{"formula": "isolated neutral Ag–La diatomic system", "case": "lowest-energy spin-unrestricted solution found", "xc": "scalar-relativistic MP2", "remark": "unlike r2SCAN's", "net number of unpaired spins at a separation of 0.6 Å": 4, "net number of unpaired spins at a separation of 2.2 Å": 0.00, "net number of unpaired spins at a separation of 2.4 Å": 0.00}
{"formula": "isolated neutral He–Si diatomic system", "case": "lowest-energy spin-unrestricted solution found", "xc": "scalar-relativistic r²SCAN", "net number of unpaired spins at a separation of 0.6 Å": 2, "net number of unpaired spins at a separation of 0.7 Å": 2, "net number of unpaired spins at a separation of 0.8 Å": 2, "net number of unpaired spins at a separation of 0.9 Å": 2, "net number of unpaired spins at a separation of 1 Å": 2, "net number of unpaired spins at a separation of 1.1 Å": 2}
{"formula": "an isolated pair of neutral Cs and Hg atoms", "case": "lowest electronic state found, spin-unrestricted", "xc": "scalar-relativistic r²SCAN", "net number of unpaired spins at a separation of 0.9 Å": 1, "net number of unpaired spins at a separation of 1 Å": 1, "net number of unpaired spins at a separation of 1.1 Å": 1, "net number of unpaired spins at a separation of 1.2 Å": 1, "net number of unpaired spins at a separation of 1.3 Å": 1, "net number of unpaired spins at a separation of 1.4 Å": 1}
{"formula": "isolated neutral Ti–Ta diatomic system", "case": "lowest-energy spin-unrestricted solution found", "xc": "scalar-relativistic Hartree-Fock", "remark": "unlike r2SCAN's", "net number of unpaired spins at a separation of 1.4 Å": 3, "net number of unpaired spins at a separation of 1.5 Å": 3, "net number of unpaired spins at a separation of 1.6 Å": 3}